At the r2SCAN+rVV10 level, Hf0.25Zr0.75O2 with the monoclinic P21/c structure, Y acceptors on 12.5% of the cation sublattice, O-site vacancies (3.12%) providing charge compensation (zero external stress, random alloy modelled by one Zr21Hf7Y4O62 SQS) (remark: not checked against measurements) shows a shortest pseudocubic lattice parameter of 5.169 angstrom, an intermediate axis length of the pseudocubic unit cell of 5.226 angstrom and a longest pseudocubic lattice parameter of 5.320 angstrom. According to r2SCAN, an In atom (bonded to 5 O at 2.07 to 2.17 Å) (the lower in coupling of 2 such) in amorphous oxide with a metal composition of In:Ga:Zn = 10:1:1 (defect-free, melt-quenched sample 2) (remark: such values missed their lab check, which had only other elements; a learned potential made the glass) has a quadrupole coupling constant C_Q of ¹¹⁵In of 192 MHz and an electric field gradient asymmetry parameter of 0.71. According to HSE06, hydrogen at an interstitial site (H_i) in cubic BN (charge 0, spin 1/2, about C3v symmetry, nucleus: B with 1 H at 1.31 Å and 3 N at 1.51 Å, with the most spin) (remark: in a test radical the isotropic part was over 25% off the all-electron value) has an A(¹¹B) principal value (smallest in magnitude) of 14.4 MHz, a ¹¹B principal hyperfine component A2 (intermediate in magnitude) of 14.4 MHz, a largest-magnitude principal value of A(¹¹B) of 158 MHz and a core-polarization contribution to the ¹¹B isotropic hyperfine coupling constant of -72.0 MHz. According to ωB97M-V//ωB97X-D3(BJ), gaseous CH2SH (name: sulfanylmethyl radical) has an IE_ad of 7.51 eV and an adiabatic electron affinity of 0.54 eV. At the G₀W₀@r2SCAN + r2SCAN relaxation energies level, a beryllium dopant on a hafnium site (BeHf) in m-HfO2 (remark: the host's gap may be too narrow; the carriers probably lie mostly on the host's atoms; not converged with the cell's size; not checked against measurements) shows a (2+/+) thermodynamic transition level above the valence band edge of 1.12 eV. According to scalar-relativistic r2SCAN, the Ge–Mo pair (neutral atoms, isolated) (Mo → Ge (at rest), vs. E_lab, classical scattering on the repulsive part of V(r), lowest state found) (remark: not checked against measurements) has a nuclear stopping cross-section εn at an incident energy of 232 eV of 499 eV Å², a nuclear stopping cross-section εn at an incident energy of 696 eV of 926 eV Å², a nuclear stopping cross-section εn at an incident energy of 2321 eV of 1660 eV Å² and a nuclear stopping cross-section εn at an incident energy of 6963 eV of 2700 eV Å². According to HSE06 on r2SCAN geometries, rhombohedral InGaZnO4 (R3m) with Ge substituting for 11.1% of the Zn (1.4×10²¹ dopants per cm³) (ordered uncharged dopants in a crystal with separate gallium and zinc layers, r2SCAN-optimized lattice of the undoped material, spin-orbit effects ignored) (remark: this method missed its lab check) has a calculated carrier-induced bandgap shift at matched electron density (undoped host, uniform neutralising background) of -0.200 eV, an increase in the absorption threshold energy on adding the same number of electrons to the undoped host in jellium of 1.808 eV, a conductivity effective mass of the undoped host with an equal electron concentration in jellium of 0.593 m0 and an unscreened plasma energy Ep of the undoped host with an equal conduction-electron density on a uniform positive background of 2.52 eV. According to rev-vdW-DF2//r2SCAN+rVV10, the reaction Zn(CH3)* + F* + Al(CH3)3(g) → Zn(CH3)2* + AlF(CH3)2(g) at a top Zn atom (originally bonded to 4 F and 1 O) on fluorinated wurtzite ZnO(10-10), with 11.9 F per nm² (1.34 nm² cell) (remark: not checked against measurements; a state may be metastable; the surface is metastable, as it has a lower form) has a ΔE_uptake of the ligand of -0.35 eV. At the rev-vdW-DF2 level, breakdown of CH3CCHCCH2 already adsorbed on Al/Rh-terminated RhAl(110) into CH3CCH* and CH2C* (remark: not checked against measurements) shows a reaction energy with each species adsorbed separately of 0.20 eV. According to HSE06//r2SCAN+rVV10, the removal of one surface atom as GeF4(g) on F-covered Ge(100) at 12.5 F atoms/nm², starting from the clean p(2×2) buckled-dimer surface (cell area 1.28 nm²) (remark: not checked against measurements; a rebuilt layer, which a real surface needn't reach; an upper bound) has an energy of removal at the most favourable site found, using surface ligands where any are needed of 1.51 eV. At the RPBE-D3//r2SCAN+rVV10 level, H2O on the bare dimer-reconstructed (100) surface of diamond, (2×1) with symmetric dimers (0.99 intact molecules per nm²) (remark: the same calculation in r2SCAN+rVV10 missed its lab check; at best metastable, as a reacted form is lower in r2SCAN+rVV10) shows a ΔE_ads (negative means binding) of -0.15 eV. According to r2SCAN, Co_Al at the Σ3 (112)[1-10] STGB in CsCl-type RuAl (site of lowest segregation energy, one solute atom per 0.87 nm²) (remark: the host has moments that may be an artifact) has a nearest Ru neighbour distance from the Co solute of 2.49 angstrom, a nearest Al neighbour distance from the Co solute of 2.99 angstrom, a Bader charge of the Co solute of 0.24 e, an on-site moment of the Co solute by Hirshfeld population analysis of 1.87 Bohr magnetons and a Voronoi volume of the Co solute of 13.3 Å^3. At the scalar-relativistic LDA level, an isolated pair of neutral Sr and W atoms (lowest electronic state found, classical scattering by the repulsive part of the potential, by centre-of-mass energy) (remark: not checked against measurements) shows a transport cross section at 100 eV of 4.97 Å², a transport cross section at 300 eV of 3.23 Å², a transport cross section at 1000 eV of 1.84 Å² and a transport cross section at 3000 eV of 1.02 Å². According to B2GP-PLYP-D3(BJ)//ωB97X-D3(BJ), the gas-phase dissociative ionization e⁻ + SeH(OtBu) → SeH⁺ + OtBu + 2 e⁻ (remark: not checked against measurements) has a 0 K thermochemical limit for the reaction of 11.94 eV. According to transition-state theory on HSE06-D3(BJ)//r2SCAN+rVV10, the reaction N-H* + WF6 → N-WF5* + HF (first ligand exchange) on AlN(10-10) surface with every top-layer Al capped by one NH2 and every top-layer N capped by one H (surface supercell of 0.93 nm²) (remark: r2SCAN+rVV10 missed its lab check on barriers; other bonds change too) has a log10 k (s⁻¹) for barrier crossing from the adsorbed state, 100 °C of 3.0, a log10 k (s⁻¹) for barrier crossing from the adsorbed state, 200 °C of 5.2, a log10 k (s⁻¹) for barrier crossing from the adsorbed state, 300 °C of 6.6 and a log10 k (s⁻¹) for barrier crossing from the adsorbed state, 400 °C of 7.6. According to r2SCAN with spin–orbit coupling + Boltzmann transport with a constant mean free path, Nb5Ga13 (#65) (geometry optimized at the r²SCAN level, axis convention c < a < b) (remark: the same calculation in r2SCAN missed its lab check; so anisotropic that a polycrystal's value can lie far from the mean) has an ordinary RH at 295 K (H ∥ a, low-field limit, negative if electron-like) of 6.79 ×10⁻¹⁰ m³/C, a low-field Hall coefficient R0 for H ∥ b at T = 295 K of 7.75 ×10⁻¹⁰ m³/C, an initial slope dρ_H/dB of the ordinary Hall resistivity at 295 K for B ∥ c (negative if electron-like) of 8.05 ×10⁻¹⁰ m³/C and an orientationally averaged weak-field ordinary Hall coefficient at 295 K of 7.53 ×10⁻¹⁰ m³/C. According to r2SCAN+rVV10, RuO4 adsorbed on a full inhibitor layer of ethanol (bound by EtOH → C2H5O* + ½ H2; 4.7 per nm²), less one molecule per cell, on bare (111) face of copper (supercell area of 1.48 nm²) (remark: not checked against measurements; the inhibitors move aside, over an unknown barrier) has an adsorption energy of the intact molecule, negative when bound of -3.78 eV. At the binary-encounter-Bethe (BEB) theory on Hartree-Fock orbitals with an ωB97M-V threshold level, gaseous MoCp2Br2 (name: dibromobis(cyclopentadienyl)molybdenum) (remark: not checked against measurements; Hartree-Fock's electronic state may differ from DFT's) shows a maximum total EI cross section of 34.7 Å² and an electron energy at the ionization cross section maximum of 68 eV. At the scalar-relativistic LDA level, the B–Ga pair (neutral atoms, isolated) (head-on approach along the lowest potential curve found, at the stated c.m. energy) (remark: not checked against measurements) shows a minimum internuclear distance at a collision energy of 1 eV of 1.457 angstrom, a minimum internuclear distance at a collision energy of 3 eV of 1.375 angstrom, a minimum internuclear distance at a collision energy of 10 eV of 1.204 angstrom, a minimum internuclear distance at a collision energy of 30 eV of 0.974 angstrom, a minimum internuclear distance at a collision energy of 100 eV of 0.714 angstrom and a minimum internuclear distance at a collision energy of 300 eV of 0.520 angstrom. According to harmonic transition-state theory on r2SCAN+rVV10//rev-vdW-DF2, the loss of one H atom from adsorbed Si3H8 to the Co/Si-terminated CoSi(100) surface, leaving SiH3SiHSiH3* and H* (remark: the same calculation in rev-vdW-DF2 missed its lab check on barriers; an adsorbate has partly split; it probably has a faster way to split; no saddle was found on the path; the slab's lower magnetic state isn't used) has a log10(kf/s⁻¹) at 200 °C of 10.8, a log10(kf/s⁻¹) at 300 °C of 11.4 and a log10(kf/s⁻¹) at 400 °C of 11.8. According to r2SCAN+rVV10, a Pca2_1 Hf0.5Zr0.5O2 (001) slab in vacuum (6 cation layers) (polar direction c, Hf/Zr/Hf/Zr plane sequence, 1×2 slab cell, O²⁻ addition (positive face) and removal (negative face), 1 of each per 53 Å² cell) (remark: not checked against measurements; it may have no barrier to the lower form; only metastable; the k-mesh can miss a band edge) has an E_vac − E_CBM(bulk) at the positive polar face of 2.93 eV and a bulk-based EA of the negatively polarized surface of 3.56 eV. At the detailed balance with unit sticking on r2SCAN+rVV10//rev-vdW-DF2 level, Al(CH2CHCH2)Cl2 adsorbed on the Al/Ni-terminated NiAl(110) surface (remark: the same calculation in rev-vdW-DF2 missed its lab check on binding energies) shows a base-10 logarithm of the desorption rate constant in s⁻¹ at 200 °C of -2.8, a base-10 logarithm of the desorption rate constant in s⁻¹ at 300 °C of 0.8 and a base-10 logarithm of the desorption rate constant in s⁻¹ at 400 °C of 3.4. According to HSE06, an arsenic dopant on a silicon site (AsSi) in β-Si3N4 (spin-polarized, total moment 1 μB at charge state -2 and 0 μB at charge state -3) (remark: it has rearranged away from the named sites; one charge is never the lowest (negative U)) has a total mass-weighted distortion ΔQ (-2/-3) of 2.71 amu^½ Å and a largest shift in atomic position between the relaxed -2 and -3 charge states of 0.26 angstrom. At the rev-vdW-DF2//r2SCAN+rVV10 level, the reaction SiCl2(g) + H* → SiHCl2* (insertion in a surface bond) at a surface Ge atom next to Ge on H-covered Si(001)-2×1 (2.36 nm² cell) (remark: not checked against measurements) shows a pre-reaction adsorption energy, negative when bound of -0.58 eV and a reaction energy from separated reactants to product of -1.88 eV.